Computed values

## substitutional N on the O site in amorphous In-Ga-O (In:Ga = 3:1), in place of an O atom that was bonded to two Ga (1.89, 1.98 Å) and two In (2.15, 2.45 Å)
HSE06 (relaxed in HSE06) results
remark: a learned potential made the glass; not checked against measurements, and a related check on crystals missed; one site in one model
E<sub>c</sub> − ε(+/0): -0.06 eV
E<sub>c</sub> − ε(0/−): 0.74 eV
ε(+/−) − E<sub>v</sub>: 1.99 eV
ε(+/0) − E<sub>v</sub>: 2.40 eV
ε(0/−) − E<sub>v</sub>: 1.59 eV

## single copper adatom on Cu(111) under a 3% biaxial tensile strain
DFT (PBEsol) results
remark: not checked against measurements
ΔE<sub>hop</sub>, easy direction: 0.066 eV

## SrTiO<sub>3</sub> in its perovskite form, pseudomorphic (111) layer, equibiaxial strain -1%, crystal symmetry C2/c, pseudocubic axis convention a ≤ b ≤ c
PBEsol on r2SCAN+rVV10 geometries results
remark: not checked against measurements; its symmetry isn't settled
mean Z*<sub>aa</sub>(Sr): 2.53 e
average Born dynamical charge of Sr along b: 2.53 e
site-averaged BEC of Sr along c: 2.56 e
mean Z*<sub>aa</sub>(Ti): 7.28 e
average Born dynamical charge of Ti along b: 7.28 e
site-averaged BEC of Ti along c: 7.28 e

## amorphous multicomponent oxide with In, Ga and Zn cations in a mole ratio of 1:3:2, O atom (neighbours Zn at 1.89 Å (which has 4 O), In at 2.03 Å (6 O), In at 2.18 Å (5 O)), defect-free, melt-quenched sample 1, broadened by 1 eV, energy scale aligned to the experimental peak of ZnO
r2SCAN with a full core hole results
remark: not checked against measurements; a learned potential made the glass
O K-edge σ<sub>abs</sub> at peak 1 of 3: 0.87 Mb
σ<sub>abs</sub> at O K-edge peak 2 of 3: 0.78 Mb
peak absorption cross section σ<sub>peak</sub> at the oxygen K edge (3rd peak out of 3): 0.80 Mb

## aq. reaction producing H<sub>2</sub>O + P(O)(OH)<sub>2</sub>(OSiH<sub>2</sub>SiH<sub>3</sub>) from H<sub>3</sub>PO<sub>4</sub> + SiH<sub>2</sub>(OH)(SiH<sub>3</sub>), undissociated species, c = 1 mol/L, pure H2O as implicit solvent only
ωB97M-V/C-PCM//B3LYP-D4 results
remark: checked against only a few measurements
Gibbs free energy of reaction at 25 °C: 4.2 kJ/mol

## gaseous RhO2⁻, singlet, anion of: rhodium dioxide
ωB97M-V//ωB97X-D3(BJ) results
E<sub>el</sub>(S = 1) − E<sub>el</sub>(S = 0): 0.28 eV

## Ni<sub>2</sub>Si (Pnma, #62), B interstitial
DFT (PBEsol) results
remark: not checked against measurements
formation energy relative to the most stable B site in the extreme Ni-rich limit, where a native defect has zero formation energy: 2.46 eV
formation energy relative to the most stable B site in the extreme Si-rich limit, where a native defect has zero formation energy: 0.59 eV
defect formation energy relative to the lowest-energy B site, with chemical potentials halfway between their extremes: 1.37 eV

## Al<sub>3</sub>Ir (P6<sub>3</sub>/mmc, #194), r2SCAN-relaxed structure
r2SCAN + spin-orbit coupling results
a-axis ρ₀λ figure of merit in the constant-mean-free-path approximation: 35.5 ×10⁻¹⁶ Ω m²
ρ₀λ product along c (constant mean free path approximation): 19.9 ×10⁻¹⁶ Ω m²
resistivity times electron mean free path (same λ for all states, from the directional mean of the conductivity): 28.1 ×10⁻¹⁶ Ω m²

## gas-phase dissociative ionization e⁻ + Ge(NMe2)2 → Ge(NMe2) + NMe2⁺ + 2 e⁻
PBE0-D3(BJ)//ωB97X-D3(BJ) results
remark: not checked against measurements; a ground state's spin is unsure; the ion is taken intact, though it has a lower isomer
0 K thermochemical threshold energy: 11.45 eV

## decomposition of chemisorbed or physisorbed CH<sub>2</sub>OH to surface-bound CHOH and H on Ni/Si-terminated NiSi(111)
r2SCAN+rVV10//rev-vdW-DF2 results
remark: the same calculation in rev-vdW-DF2 missed its lab check; the barrier may be too low, as DFT didn't follow the whole path
barrier height from the adsorbed reactant to the transition state: 1.24 eV

## pristine Ru(0001) against a methylated amorphous SiO<sub>2</sub> model of SiOCH bearing 2.8 Si-CH<sub>3</sub> and 1.4 OH groups per nm², initial uptake of tricarbonyl(trimethylenemethane)ruthenium after the inhibitor C6H6 (100 Pa; a layer with a one-molecule gap in each cell wherever it stays), p<sub>precursor</sub> = 10 Pa
transition-state theory on r2SCAN+rVV10 (no better than guessing on published processes) results
remark: this method missed its lab check on sticking probabilities; first steps on ideal surfaces, not a film's selectivity; one patch of a glass that a learned potential made; the limits are for a further step that takes 1 s or no time; the slab may have a lower form; this approach missed its lab check on selectivity; uptake on Ru(0001) may be too high; uptake on SiOCH may be too low
lower limit of the common logarithm of the Ru(0001)-to-SiOCH uptake-rate ratio at 250 °C: 9.7
upper bound of log_10(r_Ru(0001)/r_SiOCH), r = uptake rate, at 250 °C: 11.1

## clean Ru(0001), reaction Ru(cymene)(chd) → C16H21Ru* + H* (by C-H scission; Ru(cymene)(chd) = (1,3-cyclohexadiene)(p-cymene)ruthenium) at a full inhibitor layer of butanethiol (bound by BuSH → C4H9S* + ½ H2; 5.7 per nm²), less one molecule per cell,, surface cell area 1.57 nm², p = 10 Pa
transition-state theory on r2SCAN+rVV10 results
remark: not checked against measurements; an unconfirmed saddle; assumes that the H is carried off; with estimated vibrations
log10 of the net rate per site in s⁻¹ at 150 °C, for this reaction in the absence of competing ones: -5.0
log10 of the net rate per site in s⁻¹ at 250 °C, for this reaction in the absence of competing ones: -4.6
log10 of the net rate per site in s⁻¹ at 350 °C, for this reaction in the absence of competing ones: -4.3

## intermediate in the gas-phase exchange of ligands between InCl<sub>3</sub> and AlH<sub>3</sub> to give InHCl<sub>2</sub> and AlH<sub>2</sub>Cl, S = 0, new bonds formed and old bonds not yet broken
ωB97X-D3(BJ) results
relative entropy at 298 K and 1 bar (vs. separated reactants): -138.2 J/(mol K)
r(In–Al) for the extra bond linking the two reactants: 2.94 Å
In-Al Mayer bond order (extra bond between the reactants): 0.19
Hirshfeld charge of the first reactant fragment: 0.00 e

## H<sub>2</sub>S on the bare palladium (111) surface, molecular adsorption, coverage 0.95 nm⁻²
r2SCAN+rVV10 results
q<sub>ads</sub> (Bader, net): 0.20 e
work function change upon adsorption: -0.63 eV

## aqueous oxidation of the Si-Si bond of Si(GeH3)2(OH)-SiH3 (a cluster model of SiGe) by peracetic acid, 3 extra explicit H2O, [etchant] = 1 M, multistep oxidation, not the lowest path found
r2SCAN-D4/SMD//B3LYP-D4 results
remark: this method missed its lab check
effective activation Gibbs energy at 25 °C (maximum rise above the lowest preceding minimum, reactants included): 65.5 kJ/mol

## the reaction CHNH2* → CHNH* + H* on W(110)
RPBE//rev-vdW-DF2 results
barrier height from the adsorbed reactant to the transition state: 0.84 eV

## F substituting for O in a stack of orthorhombic Hf<sub>0.5</sub>Zr<sub>0.5</sub>O<sub>2</sub> sandwiched between TiN(111) electrodes, 1.1 Å from the terminating plane of the electrode at interface 1, local bonding 3 Ti + 1 Zr, density per area 6.3×10¹³ cm⁻²
DFT (PBEsol) results
remark: one site in one model; includes another atom's leaving its site
change in the electrode's Bader electron count caused by the defect: 1.10
fluorine Bader charge: -0.82 e

## gas-phase reaction SnMe3(NHtBu) → SnMe3(NH2) + Me2C=CH2
r2SCAN-D4//PBE0-D3(BJ) results
remark: not checked against measurements
reaction enthalpy change, ΔH<sub>rxn</sub> (298 K): 61.9 kJ/mol

## gaseous SiCl2(OH2), name: aquadichlorosilicon
binary-encounter-Bethe (BEB) theory on Hartree-Fock orbitals with an ωB97M-V threshold results
remark: not checked against measurements
⟨σ<sub>ion</sub> v⟩ for Maxwellian electrons at kT_e = 2 eV: 3.7e-16 m³/s
⟨σ<sub>ion</sub> v⟩ for Maxwellian electrons at kT_e = 3 eV: 2.8e-15 m³/s
⟨σ<sub>ion</sub> v⟩ for Maxwellian electrons at kT_e = 5 eV: 1.7e-14 m³/s
⟨σ<sub>ion</sub> v⟩ for Maxwellian electrons at kT_e = 10 eV: 8.5e-14 m³/s

## the Si vacancy on Si-terminated C49 ZrSi2(021), top atoms shifted to the lowest form found in the cut's own cell
RPBE results
remark: the same calculation in r2SCAN missed its lab check on pure metals' adatoms; a lower path may exist; uses lower magnetic states in which it wasn't relaxed
diffusion barrier E<sub>m</sub> perpendicular to [100]: 1.85 eV
activation energy Q for diffusion transverse to [100], formation plus migration, at exact stoichiometry and 300 °C: 2.88 eV

## wurtzite AlN with In on 25% of the cation sites, stress-free, one quasi-random Al36In12N48 cell, single domain
DFT (r2SCAN) results
remark: not checked against measurements
e33: 1.30 C/m2
e31: -0.58 C/m2
e15: -0.35 C/m2
e<sub>31</sub>,eff of a substrate-clamped thin film: -0.97 C/m2

## amorphous Si<sub>3</sub>N<sub>4</sub> with one added Ge atom, E<sub>F</sub> halfway between the valence and conduction band edges
HSE06 on r2SCAN geometries results
remark: not checked against measurements; a learned potential made the glass; no lower charge was tried; the guest binds to a flaw of the glass in some cells
q of the most stable charge state: 0.00 e

## rutile SnO2 (P42/mnm), Nb on Sn's site, charge +1
DFT (r2SCAN) results
separation between the niobium atom and each of its 4 nearest oxygen atoms: 2.00 Å
stretching force constant between niobium and each of its 4 nearest oxygen atoms: 6.4 eV/Å²
5th to 6th shortest Nb–O interatomic distance: 2.01 Å
k<sub>stretch</sub>(Nb–O) for the 5th–6th nearest O: 5.2 eV/Å²

## gas-phase reaction Si(NH2)2(NMe2)2 → Si(NH2)(NMe2)2 + NH2
a collision-limit estimate on PBE0-D3(BJ) results
remark: not checked against measurements
log10 of an upper bound on the high-pressure rate constant in s⁻¹ at 200 °C: -29.1
log10 of an upper bound on the high-pressure rate constant in s⁻¹ at 300 °C: -20.6
log10 of an upper bound on the high-pressure rate constant in s⁻¹ at 400 °C: -14.6